Calculated properties

Q: What does PBEsol ΔSCF on r2SCAN+rVV10 geometries give for a surface Hf atom (bonded to 6 O, and to N of the adsorbate; 1.5 Å below the adsorbate-free surface's top heavy atom; one of 2 alike) beside the adsorbed product of the step O-Hf(NEtMe)3* + O → O-Hf(NEtMe)2(NMeCHMe)* + OH (earlier: Hf(NEtMe)4 binds at O-H and loses NEtMe as HNEtMe) on hydroxylated m-HfO2(-111) with terminal and bridging OH coverages of 2.3 and 2.3 nm⁻² (surface coverage 0.76 nm⁻²) (remark: its lab check passed, but had no case like this; its calibration, in a metal, may not carry over; the product may have lower forms; less sure, as electrons probably drifted into a level that the hole pulls down; less sure for a transition metal in a compound)?
A: The binding energy E_b of the hafnium 4f7/2 level with respect to the vacuum level of the surface without adsorbates (calibrated to one measured line) is 21.09 eV.

Task: estimate the r2SCAN on r2SCAN+rVV10 geometries result for a surface Cl atom (bonded to Al; accepting an H bond from O; 0.2 Å below the adsorbate-free surface's top heavy atom) beside the adsorbed product of the step O-H* + SiH(NMe2)3 → O-SiH(NMe2)2* + HNMe2 on chlorinated α-Al2O3(0001) surface with 5.1 nm⁻² terminal Cl and 5.1 nm⁻² bridging OH (surface coverage 0.73 nm⁻²) (remark: the product may have lower forms).
Answer: net Bader charge of the chlorine atom in the ground state -0.74 e and Cl Bader charge (core-hole state, incl. hole charge) 0.01 e

Q: What does rev-vdW-DF2 give for dissociation of adsorbed Ni(CH2CHCH2)2 into Ni(CH2CHCH2)(CH2CHCH)* and H* on the Ni/Si-terminated (111) surface of NiSi at a H precoverage of 2.6 nm⁻² (surface cell area 1.16 nm²) (remark: this method missed its lab check on clean surfaces' barriers; the layer rearranges into a higher form than its reference, and a lower one may exist; it binds differently on the clean surface)?
A: The coverage-induced shift of the transition-state energy from its clean-surface value, both relative to the gas phase is 0.56 eV.

Q: What does HSE06 (relaxed in HSE06) give for H interstitial in amorphous In-Hf-Zn-O (In:Hf:Zn = 3:1:2) (simulation cell of 145 atoms, sample ID 6, Fermi level at the conduction band bottom, energies vs. ½H2) (remark: a learned potential made the glass; the activation energy is too high, to judge by measurements on In-Ga-Zn oxides; corrected for the glass's own relaxation)?
A: The E_f + E_m (lowest formation energy, long-range migration barrier), q = +1 is 0.48 eV.

Task: estimate the PW6B95-D3(BJ)//ωB97X-D3(BJ) result for the gas-phase abstraction pathway from Ta(CH3)3Cl2 + GeH3 to Ta(CH3)3Cl + GeH3Cl (remark: the same calculation in ωB97M-V missed its lab check on activation energies; a structure keeps a stray imaginary mode; strong spin-orbit coupling is left out).
Answer: activation enthalpy ΔH‡ at 298 K for the doublet pathway from isolated reactants 16.7 kJ mol⁻¹

Q: What does ωB97M-V//r2SCAN+rVV10 give for the reaction Ge-H* + GaMe3 → Ge-GaMe2* + CH4 (ligand exchange on a hydrogen-ended surface) on Ge(100)-(2×1)-H with singly H-terminated dimer atoms (1.28 nm² surface cell) (remark: not checked against measurements)?
A: The transition-state energy relative to the adsorbed state is 1.21 eV, the transition-state energy relative to the separated reactants is 0.65 eV, the reverse activation barrier measured from the adsorbed final state is 1.89 eV and the maximum uphill energy along the full pathway through desorption, from any state to any later one is 1.21 eV.

Task: estimate the ωB97X-D3(BJ) result for gaseous S(NEt2)2⁻ (doublet, in loosely held pieces, anion of: bis(diethylamido)sulfur) (remark: the ion is at best metastable).
Answer: minimum S-N distance 1.767 Å

Q: What does TASK on r2SCAN geometries give for InSb (F-43m) at a substitutional Cd doping level of 2.3×10²⁰ cm⁻³ (In-site dopant fraction x = 1.56%) (periodic doping, neutral charge state, lattice vectors held at pristine r2SCAN+rVV10 values, SOC off) (remark: the same calculation in HSE06 missed its lab check)?
A: The calculated doping-induced change in the separation of the host-like conduction and valence band edges is -0.004 eV.

Q: What does harmonic transition-state theory on r2SCAN+rVV10//rev-vdW-DF2 give for the reaction Rh(MeCp)(chd)* → Rh(chd)* + (MeCp)* on Rh(211) precovered with 7.9 O per nm² (1.78 nm² cell, chd: 1,3-cyclohexadiene) (remark: the same calculation in rev-vdW-DF2 missed its lab check on clean surfaces' barriers; the layer rearranges into a higher form than its reference, and a lower one may exist; the slab's lower magnetic state isn't used; may be too fast, as any rise to the separated fragments isn't counted)?
A: The log10 γ (reaction probability per gas-phase collision with the surface, no blocking by the layer, 300 °C) is 0.0.

Task: estimate the PBEsol on r2SCAN geometries result for B substituting for Pd in amorphous Pd80Si20 (averaged over sites) (remark: not checked against measurements; a learned potential made the glass).
Answer: substitutional energy with respect to bulk boron and bulk palladium 1.29 eV

Task: estimate the harmonic transition-state theory on rev-vdW-DF2 result for the reaction Ir(EtCp)(CO)2* + H* → Ir(CO)2* + EtCpH* on Ir(111) (EtCpH: 1-ethylcyclopentadiene) (remark: this method missed its lab check on barriers; an adsorbate's ring lies on the surface, and has nearly left its metal; the saddle is only one stage's, and another may be higher; DFT didn't follow the whole path).
Answer: log10 of the forward rate constant in s⁻¹ at 200 °C, per site at unit coverages -3.7, log10 of the forward rate constant in s⁻¹ at 300 °C, per site at unit coverages -0.9 and log10 of the forward rate constant in s⁻¹ at 400 °C, per site at unit coverages 1.0

Task: estimate the transition-state theory with Eckart tunneling on PW6B95-D3(BJ)//ωB97X-D3(BJ) result for the metathesis reaction Nb(C2H5)F4 + Zn(C2H5)2 → Nb(C2H5)2F3 + Zn(C2H5)F in the gas phase (remark: not checked against measurements; overstated, as the saddle lies below the reactants).
Answer: log10(k_∞/cm³ molecule⁻¹ s⁻¹) at 100 °C -15.9, log10(k_∞/cm³ molecule⁻¹ s⁻¹) at 200 °C -15.0, log10(k_∞/cm³ molecule⁻¹ s⁻¹) at 300 °C -15.0 and log10(k_∞/cm³ molecule⁻¹ s⁻¹) at 400 °C -15.1

Q: What does HSE06 give for P_Se in 2H-tungsten diselenide (space group P6_3/mmc, no. 194) (μ_tot(q = 0) = 1 μB, μ_tot(q = -1) = 0 μB) (remark: such values missed their lab check)?
A: The reorganisation energy λ for q = 0, starting at the q = -1 equilibrium geometry is 0.02 eV, the Huang–Rhys S of the final charge state 0 after a vertical transition at the geometry of charge state -1 is 1.7, the ħω_eff, charge state q = 0, along the 0/-1 configuration coordinate is 13 meV, the reorganisation energy λ for q = -1, starting at the q = 0 equilibrium geometry is 0.04 eV, the Huang–Rhys S of the final charge state -1 after a vertical transition at the geometry of charge state 0 is 2.2 and the ħω_eff, charge state q = -1, along the 0/-1 configuration coordinate is 17 meV.

Q: What does r2SCAN give for an In atom (bonded to 5 O at 2.08 to 2.25 Å) in amorphous InZnO_x (In/Zn = 1/1) (defect-free, melt-quenched sample 5) (remark: such values missed their lab check, which had only other elements; a learned potential made the glass)?
A: The C_Q (e²qQ/h) of ¹¹⁵In is -247 MHz and the η_Q is 0.88.

Q: What does r2SCAN+rVV10 give for the reaction BH3 → BH2* + H* (dissociative adsorption) on pristine Ta(110) surface (1.23 nm² surface cell)?
A: The d(B–H) at the TS (bond cleaved) is 1.73 Å and the lower bound on the magnitude of the imaginary frequency at the transition state is 654 cm^-1.

Task: estimate the LAK on r2SCAN geometries result for Zn2SnO4 (P4122) with Zr on 6.25% of the Sn sites (7.7×10²⁰ cm⁻³) (periodic array of neutral dopants, at the undoped r2SCAN lattice, no spin-orbit coupling) (remark: the same calculation in HSE06 missed its lab check).
Answer: calculated doping-induced change in the separation of the host-like conduction and valence band edges 0.087 eV

Q: What does transition-state theory with Eckart tunneling on CCSD(T)//ωB97X-D3(BJ) give for the gas-phase silylation SiF4 + SiH2Cl2 → SiHCl2SiF3 + HF (remark: not checked against measurements)?
A: The log10(k_∞/cm³ molecule⁻¹ s⁻¹) at 100 °C is -58.9, the log10(k_∞/cm³ molecule⁻¹ s⁻¹) at 200 °C is -49.4, the log10(k_∞/cm³ molecule⁻¹ s⁻¹) at 300 °C is -43.1 and the log10(k_∞/cm³ molecule⁻¹ s⁻¹) at 400 °C is -38.7.

Q: What does LAK on r2SCAN geometries give for an In atom (neighbours O at 2.09, 2.10, 2.10, 2.20 and 2.24 Å; nearest metal In at 3.12 Å; 5.58 Å from the defect) at an O vacancy with one H 2.6 Å away (charge 0; as H on metal; the missing O was bonded to 1 Ga and 3 Zn; the metals nearest to the vacant site are Ga at 2.0 Å, Zn at 2.3 Å, Zn at 2.6 Å, Zn at 2.8 Å and Zn at 3.3 Å) in amorphous InGaZnO4 of low density (5.53 g/cm³) (remark: not checked against measurements; a learned potential made the glass; the structure isn't a minimum in HSE06; it may ionize in a larger cell; the isotropic part lacks core polarization; this form is never the stable one in HSE06)?
A: The isotropic hyperfine parameter a for In-115 is 84.0 MHz, the ¹¹⁵In hyperfine coupling tensor principal component (smallest in magnitude) is 83.0 MHz, the intermediate-magnitude principal value of the ¹¹⁵In hyperfine tensor is 83.0 MHz and the principal value of A(¹¹⁵In) with the largest magnitude is 86.0 MHz.

Task: estimate the r2SCAN on r2SCAN+rVV10 geometries result for a C atom (in CH3O3S; bonded to 3 H and S) of the adsorbed product of the step OH* + MeSO3H → O3SMe* + H2O on hydroxylated anatase TiO2(001), with 4.7 terminal OH per nm² (coverage 0.78 per nm²) (remark: the real surface's full reconstruction is left out; the product may have lower forms).
Answer: net Bader charge of the carbon atom in the ground state -0.17 e, C Bader charge (core-hole state, incl. hole charge) -1.20 e and Bader electron gain ΔN of the adsorbate in response to core ionization (overestimates the transferred charge) 0.15

Q: What does HSE06 give for a Li_i-Ge_Si pair in α-quartz silica (lowest-energy configuration for each charge state) (remark: not checked against measurements)?
A: The lowest of the three principal elastic dipole components, charge -1, Fermi level pinned to the VBM (positive = lattice dilation) is -0.4 eV, the median eigenvalue of P_ij for q = -1 and E_F = E_v (positive = lattice expansion) is 6.5 eV and the maximum eigenvalue of the elastic dipole tensor P_ij for q = -1 and E_F = E_VBM (positive = expansive) is 14.2 eV.

Q: What does RPBE give for a single Pd adatom on Ru(0001), with a full layer of H in fcc hollows (remark: the same calculation in r2SCAN+rVV10 missed its lab check on barriers)?
A: The hopping diffusion barrier E_hop along the lowest-barrier direction is 0.306 eV.

Q: What does r2SCAN give for an H atom (of a hydroxyl; nearest O at 0.967 and 2.54 Å; its O has Zn at 2.02 Å (which has 4 O), Ga at 2.10 Å (5 O), Zn at 2.28 Å (3 O)) at interstitial H (charge -1; as a hydroxyl; nearest metals Zn at 2.3 Å, Zn at 2.5 Å, Ga at 2.6 Å, Ga at 2.6 Å and Zn at 2.7 Å) in a-In–Ga–Zn–O with cation ratio In:Ga:Zn = 1:3:6 (remark: such values missed their lab check, which had only other elements; a learned potential made the glass; it may ionize in a larger cell; metals trap two of the electrons, and in HSE06 such forms are almost never as stable as charge +1)?
A: The ²H C_Q is 0.300 MHz and the η_Q is 0.01.

Task: estimate the HSE06 on r2SCAN geometries result for a Ga atom (bonded to 4 O; 2.31 Å from the defect) at an O vacancy (charge +2; the missing O was bonded to 3 Ga; nearest metals Ga at 1.9 Å, Ga at 2.2 Å, Ga at 2.3 Å, Ga at 3.0 Å and Ga at 3.5 Å) in amorphous GaZnO_x (Ga/Zn = 5/1) (remark: such values missed their lab check; a learned potential made the glass).
Answer: ⁷¹Ga quadrupole coupling C_Q (eQV_zz/h) 10.5 MHz

Task: estimate the r2SCAN ΔSCF on r2SCAN+rVV10 geometries result for a surface Al atom (bonded to 3 N, and to N of the adsorbate; 1.6 Å below the adsorbate-free surface's top heavy atom) beside intact adsorbed SiMe3(NMe2) on AlN(0001) with 75% F coverage relative to the top-layer Al sites (surface coverage 1.00 nm⁻²) (remark: its lab check passed, but had no case like this; the slab has an unscreened polarization field; the slab's own field lowers the top's lines by roughly 0.55 eV against the substrate's; its calibration, in a metal, may not carry over; a bond of the surface opens).
Answer: binding energy E_b of the aluminum 2p3/2 level with respect to the vacuum level of the surface without adsorbates (calibrated to one measured line) 80.42 eV

Task: estimate the LAK ΔSCF on r2SCAN geometries result for a Ga atom (neighbours O at 1.85, 1.86, 1.89 and 1.93 Å; nearest metal Ga at 2.87 Å; 2.38 Å from the defect) at interstitial H (charge +1; as a hydroxyl; nearest metals Ga at 2.4 Å, Ga at 2.6 Å, In at 2.6 Å, Zn at 2.8 Å and In at 3.3 Å) in a-In–Ga–Zn–O with cation ratio In:Ga:Zn = 1:4:1 (remark: not checked against measurements; a learned potential made the glass; includes a lasting rearrangement of the glass; without the cell's charged background, about 0.2 eV higher per unit of positive charge).
Answer: Ga 2p binding energy relative to the average for gallium in the defect-free film 0.38 eV

Q: What does LDA on r2SCAN+rVV10 geometries give for a free-standing (110)-cut membrane of rutile-structured GeO2 (P42/mnm) comprising 6 cationic layers (2×1 lateral cell (36 Å²), no adsorbates, 1 substitutional Si at Ge sites, dopants in the subsurface cation layer) (remark: the same calculation in r2SCAN+rVV10 missed its lab check)?
A: The segregation energy relative to the film center (negative = favorable) is -0.040 eV per Si.

Q: What does DD-r2SCAN give for Si on Hf's site in HfZrO4 (space group Pc) (net spin 0 μB at charge 0 and 1 μB at charge -1, in a metastable form at charge 0) (remark: the host also self-traps holes; such values missed their lab check)?
A: The 0 K emission peak width (FWHM) for capture of a VBM hole by the -1 charge state is 0.47 eV.

Task: estimate the PBEsol on r2SCAN geometries result for Nb_Co in CoSi2 (cobalt disilicide) (space group Fm-3m, no. 225) (chemical-potential range limited by precipitation of the pure elements or by vacancies forming spontaneously, without other compounds as competing phases) (remark: not checked against measurements).
Answer: Nb impurity formation energy in the Co-rich limit, referenced to bulk Nb 2.90 eV and Nb impurity formation energy in the Si-rich limit, referenced to bulk Nb 1.17 eV

Task: estimate the r2SCAN molecular dynamics result for the recoil ejection of Ga from the surface of bare GaN(10-10) (kick 25° from the outward normal at a random open azimuth to the Ga atom, which has 3 Ga-N bonds to the surface and lies 0.26 Å below the highest atom, 0.99 nm² cell at 0 K) (remark: not checked against measurements).
Answer: estimated residual outward kinetic energy of Ga after escape, for a recoil energy of 10.73 eV 0.27 eV, estimated residual outward kinetic energy of Ga after escape, for a recoil energy of 11.46 eV 0.82 eV and estimated residual outward kinetic energy of Ga after escape, for a recoil energy of 14.13 eV 3.04 eV

Task: estimate the PBEsol ΔSCF on r2SCAN+rVV10 geometries result for a surface O atom (bonded to 3 Zr, and to O of the adsorbate; 0.6 Å below the adsorbate-free surface's top heavy atom) beside adsorbed atomic O on pristine monoclinic ZrO2(-111) (surface coverage 0.75 nm⁻²) (remark: its lab check passed, but had no case like this; less sure, as electrons probably drifted into a level that the hole pulls down).
Answer: binding energy E_b of the oxygen 1s level with respect to the vacuum level of the surface without adsorbates (calibrated to one measured line) 537.79 eV and O 1s binding energy shift relative to the substrate peak 2.45 eV

Task: estimate the HSE06 at r2SCAN's lattice result for a Cl_i-Se_Si pair in c-silicon (charge 0, Cs symmetry, local vibrational mode: the only one, mainly a stretch of Si-Cl).
Answer: vibrational wavenumber in the harmonic approximation using a cell with 64 sites and a single k point 561 cm^-1

Task: estimate the r2SCAN result for Br hopping between interstitial positions in zinc-blende boron arsenide (path: the lowest for long-range travel, charge -1) (remark: a rival form or path lies close; not checked against measurements).
Answer: lowest principal component of the activation elastic dipole tensor, transition state minus the orientation average of the ground state (positive if the crystal expands) -14.6 eV, middle eigenvalue of ΔP = P_saddle − ⟨P_ground state⟩, with ⟨ ⟩ the average over orientations (positive for lattice expansion) 6.4 eV and maximum eigenvalue of the elastic dipole difference P_saddle − ⟨P_gs⟩, with ⟨ ⟩ the average over orientations (positive = expansive) 7.5 eV